First-principles data

Task: estimate the PBE result for arsenic substituting for silicon in rhombohedral carborundum (SiC) (R-3m) (site fraction 1/14).
Answer: cell length a 3.096 Å, lattice parameter c 16.10 Å, average distance from the impurity site to the 3 nearest atoms 1.995 Å and change in cell volume per atom 0.415 %

Q: What does PBEsol give for orthorhombic Au₂Cs₃Ge₈Rb₃ (Pmm2)?
A: The volumetric mass density is 5.012 g cm⁻³, the avg. NN distance r_NN is 2.914 Å, the cell length a is 6.966 Å, the b-axis length is 12.71 Å, the lattice parameter c is 6.099 Å and the Rb–neighbour distance averaged over the 12 closest atoms is 3.816 Å.

Q: What does LDA+U give for rhombohedral FeHf₂NiO₆ (R3)?
A: The largest local magnetic moment (spin contribution) is 3.531 μ_B.

Q: What does PBEsol give for hexagonal N₃Ta₂W (10-10) (P-62m) (t_film = 17.9 Å)?
A: The surface formation energy is 2.74 J/m^2.

Task: estimate the PBEsol+D3(BJ) result for rock-salt magnesium monoxide (110) (t_film = 13.5 Å).
Answer: conduction band minimum below the vacuum level 2.62 eV
In experiments on MgO (rocksalt, Fm-3m), the electron affinity is 0.85 eV (300 K).

Q: What does PBE give for C substituting for N (next to 3 Ga and 3 In) in GaAlInN3 (P3m1) (8.33% C)?
A: The theoretical largest energy gap near the Fermi level is 0.807 eV and the theoretical occupied-unoccupied gap is 0.000 eV.

Task: estimate the revPBE result for orthorhombic AlGa₂N₃ (010) (Imm2) (t_film = 4.8 Å).
Answer: conduction band minimum below the vacuum level 3.90 eV

Task: estimate the HSE06 result for monoclinic ordered AlP₀.₇₅As₀.₂₅ (010) (Cm) (t_film = 5.9 Å).
Answer: valence band maximum below the vacuum level 6.00 eV

Q: What does PET-MAD-S 1.6 (machine-learned potential) give for Ga4SbP3 (P-43m)?
A: The average volume per atom is 22.2 A^3/atom.

Q: What does PBE give for a neutral carbon-site vacancy (site 2 of 3) in rhombohedral C₅Hf₄W (R-3m) (30-atom simulation cell)?
A: The average DOS within approximately ±0.4 eV of the Fermi level is 0.253 states/eV per atom.

Q: What does vdW-DF-C09 give for rhombohedral NiSb₂Te₄ (R-3m)?
A: The average volume per atom is 27.5 A^3/atom.

Q: What does PBEsol give for the (10-10) surface of hexagonal dihafnium sulfide (Hf₂S) (P6₃/mmc) (t_film = 8.8 Å) (remark: doubtful: it includes the strain energy of another functional's geometry)?
A: The surface formation energy is 2.34 J/m^2.